Calculated properties

HfTiFeIr (F-43m, cubic), neutral missing hafnium atom, 32-atom supercell, referenced to the pure elements by r2SCAN meta-GGA (remark: doubtful) -> formation energy 3.7 eV